First-principles data

- unmodified Cu2O (111) surface, ordered monolayer of the thiol C4H10S (R-SH → RS* + H*, R = butyl, H* on a surface anion), coverage 3.23 molecules nm⁻², 1 per surface cell: optB88-vdW on rev-vdW-DF2 geometries (remark: not checked against measurements; a non-stoichiometric surface may be more stable; includes a rearrangement of the surface) reaction energy per molecule (from the uncoated surface and the gas, negative if favourable) -2.15 eV
- the gas-phase reaction [GaH2(OtBu)]2 → 2 GaH2(OtBu): ωB97M(2)//PBE0-D3(BJ) (remark: not checked against measurements) dissociation enthalpy at 298 K 198.7 kJ/mol
- bare (110)-oriented molybdenum surface, W atom (in Cl3W; bonded to 3 Cl, and to 3 Mo of the surface) of the adsorbed product of the step WCl4* → WCl3* + Cl* (earlier: WCl5 dissociates at its bond to Cl), adsorption density 0.89 nm⁻²: r²SCAN ΔSCF on r²SCAN+rVV10 geometries (remark: its lab check passed, but had no case like this; its calibration, in a metal, may not carry over; the product may have lower forms; less sure for a transition metal in a compound) core-level W 4f7/2 binding energy (from the Fermi level, calibrated to one measured line) 31.19 eV
- amorphous InGaZnO4 with 6.9 OH/nm², reaction O-H* + MoO2Cl2 → O-MoOCl2(OH)*, supercell area 1.16 nm², p_gas = 10 Pa: transition-state theory on r²SCAN+rVV10 (remark: this method missed its lab check on sticking probabilities; a lower path may exist; one patch of a glass that a learned potential made; the adsorbed molecule has a nearly broken bond; the product can fall back, so it assumes a further step that takes 1 s; the slab has a lower form; with estimated vibrations) log10 of the net rate per site in s⁻¹, ignoring competing reactions (150 °C) -2.6, log10 of the net rate per site in s⁻¹, ignoring competing reactions (250 °C) -1.7, log10 of the net rate per site in s⁻¹, ignoring competing reactions (350 °C) -1.1, log10 of the net rate per site in s⁻¹, ignoring competing reactions (450 °C) -2.0
- wurtzite GaN alloyed with Lu at 16.7% of the cation sites, (0001)-oriented film at -3% biaxial strain, single Ga40Lu8N48 special quasirandom structure, lowest unconstrained polarization-switching path found for 48 formula units: HSE06 on r²SCAN+rVV10 geometries theoretical band gap (at the transition state) 3.13 eV
- the gas-phase dissociative ionization e⁻ + BF3(SMe2) → BF2(SMe2) + F⁺ + 2 e⁻: ωB97M-V//ωB97X-D3(BJ) (remark: not checked against measurements) thermochemical threshold energy at 0 K 24.71 eV
- N at the coincidence interface of Rh(111) with N-terminated wurtzite AlN(000-1), solute occupying the most compressed Rh site, one per 0.75 nm², surface cells matched 4:3, rotated by 30°, AlN strained -0.1% and -0.1%: r²SCAN (remark: not checked against measurements; an idealized interface, with no sites tried inside the AlN; the solute relaxes over 1 Å off that site) segregation energy from an interstitial site in bulk Rh (negative if bound) 0.03 eV
- a 5-atom Pt cluster on a free monolayer of MoS2, with one top S in 16 missing, lowest form found, unreacted with the surface: GGA-PBEsol (remark: the same calculation in r2SCAN+rVV10 missed its lab check; the program warned about an electronic state) binding energy per atom against free atoms (positive if bound) 5.00 eV
- α-Ga2O3 (R-3c), Mg on Ga's site, charge -1: HSE on-site force constant of Mg (softest direction) 11.0 eV/Å², on-site force constant of Mg (intermediate direction) 13.8 eV/Å², on-site force constant of Mg (stiffest direction) 13.8 eV/Å²
- cubic Al (Fm-3m), freestanding 1.13 nm (110) film, 8-atomic-layer-thick film: r²SCAN (remark: not checked against measurements) excess energy over the bulk crystal (0 K) 0.194 eV/atom, excess energy per nominal surface area (0 K) 1.11 J/m²
- surface-hydroxylated m-ZrO2(-111) (4.5 OH_br/nm²), O atom (bonded to H and C, and to Zr of the surface; donating an H bond to O) of intact adsorbed HCOOH, adsorption density 0.75 nm⁻²: PBEsol ΔSCF on r²SCAN+rVV10 geometries (remark: its lab check passed, but had no case like this; at best metastable, as a reacted form is lower; a bond of the surface opens) core-level O 1s binding energy (from the vacuum level of the adsorbate-free surface, calibrated to one measured line) 537.29 eV, core-level O 1s binding-energy shift (relative to the substrate's own line) 2.46 eV
- an O vacancy near the interface of SiO2 on Si(110), 0.6 Å into the amorphous SiO2 from interface 2, at a site bonded to 2 Si: HISS (remark: one site in one model; one charge is only metastable; not converged with the cell's size; the same calculation in HSE06 missed its lab check) transition level above valence band of Si (+2/0) -1.23 eV
- formation of the MoCl3⁺/H⁻ ion pair in electron collisions with free MoHCl3 molecules: B2GP-PLYP-D3(BJ)//ωB97X-D3(BJ) (remark: not checked against measurements) thermochemical threshold energy at 0 K 10.73 eV
- corundum (Al2O3), Cl_O-H_i, charge +1, spin 1/2, about C1 symmetry, nucleus: O with 4 Al at 1.86 to 2.00 Å and 1 H at 2.04 Å, 2.04 Å from the atom with the most spin, mean of 2 alike: r²SCAN on HSE06 geometries (remark: this charge is never the stable one; in a test radical the isotropic part was over 25% off the all-electron value) isotropic ¹⁷O hyperfine coupling a -44.0 MHz, axial ¹⁷O hyperfine coupling b (A∥ = a + 2b) -10.6 MHz
- gas-phase reaction IrF2 → IrF + F: a collision-limit estimate on r²SCAN-D4//PBE0-D3(BJ) (remark: not checked against measurements; spin-orbit coupling is treated only roughly) log10 of an upper bound on the high-pressure rate constant in s⁻¹ (200 °C) -38.9, log10 of an upper bound on the high-pressure rate constant in s⁻¹ (300 °C) -29.2, log10 of an upper bound on the high-pressure rate constant in s⁻¹ (400 °C) -22.4
- first transition state in the aqueous cleavage of the Ge-S bond of Ge(OH)3-SGeH3 (a cluster model of sulfur-passivated germanium) by acid hydrolysis with H3O⁺, 3 further explicit waters, etchant at 1 mol/L, associative path; at this point: Ge-O forms and 2 H transfers: B3LYP-D4/C-PCM Ge-S distance (bond to the leaving group) 2.374 Å, magnitude of the imaginary frequency 469 cm-1, Ge-O distance (forming bond) 2.085 Å, angle between the forming bond and the bond to the leaving group 176 degrees
- gas-phase dissociative ionization e⁻ + TaCl5(PMe3) → TaCl4(PMe3) + Cl⁺ + 2 e⁻: ωB97M-V//ωB97X-D3(BJ) (remark: not checked against measurements) thermochemical threshold energy at 0 K 16.58 eV
- gaseous SiHF2Br, name: bromodifluorosilane: binary-encounter-Bethe (BEB) theory on Hartree-Fock orbitals with an ωB97M-V threshold (remark: not checked against measurements) total electron-impact ionization cross section at 12 eV 0.0855 Å², total electron-impact ionization cross section at 15 eV 0.877 Å², total electron-impact ionization cross section at 20 eV 2.37 Å², total electron-impact ionization cross section at 30 eV 4.98 Å², total electron-impact ionization cross section at 50 eV 7.31 Å², total electron-impact ionization cross section at 70 eV 7.96 Å²
- β-Si3N4(0001) surface with 6.0 NH2/nm² and 6.0 NH/nm², reaction N-H* + AlEt3 → N-AlEt2* + C2H6 (first ligand exchange), 1.50 nm² slab cell: RPBE//r²SCAN+rVV10 (remark: r2SCAN+rVV10 missed its lab check on barriers) activation barrier (from the adsorbed state) 1.20 eV, transition-state energy (relative to the separated reactants) 0.95 eV, reverse barrier (from the adsorbed products) 1.46 eV
- bare W(110), one impact of a neutral 25 eV Cl atom, incident along the normal, aimed at a point 0.1 Å from the highest W atom, on a line that passes 0.10 Å from W at the top and 1.48 Å from W 2.1 Å below the top, slab at 0 K: r²SCAN molecular dynamics (remark: not checked against measurements; one trajectory, not a mean) kinetic energy of the reflected Cl 12.42 eV, share of its energy that the reflected Cl keeps 49.7 %, exit angle of the reflected Cl (from the normal) 13 degrees, scattering angle of the reflected Cl (from its incident direction) 167 degrees
- amorphous In-Ga-Zn oxide (In:Ga:Zn = 1:1:4), Ga atom (bonded to 4 O; to 5 O without the defect; 2.28 Å from the defect) at an O vacancy (charge +2; the missing O was bonded to 1 In, 1 Ga and 2 Zn; nearest metals Zn at 1.7 Å, Zn at 2.1 Å, Ga at 2.3 Å, In at 2.7 Å and Zn at 3.1 Å): r²SCAN (remark: such values missed their lab check; a learned potential made the glass; the sign means little, as η is near 1) quadrupole coupling C_Q of ⁷¹Ga -20.8 MHz, field-gradient asymmetry η 0.92
- gaseous HfEtCl2⁺, singlet, rearranged, cation of: dichloro(ethyl)hafnium: ωB97X-D3(BJ) zero-point energy 1.794 eV
- ZrO2 (polar orthorhombic Pca2₁) doped with Gd on 6.25% of the cation sublattice and charge-balanced by vacancies on 1.56% of O sites, (001) epitaxial film, biaxial strain of +3%, alloy modelled by one Zr30Gd2O63 SQS, spatially uniform switching where the spacer layers turn polar and the polar layers turn into spacers: DFT-LDA (remark: not checked against measurements) switching barrier 11.1 meV per formula unit, energy of the reversed state relative to the start, with the dopants left in place -3.3 meV per formula unit, spontaneous polarization (half the charge switched along c) 41.5 μC/cm²
- H-adatom-decorated Ti_W in isolated 1L 2H-WS2: rev-vdW-DF2 (remark: the same atoms are lower as another defect; not checked against measurements) formation energy when neutral (from hcp Ti, H2 gas and bcc W) 0.03 eV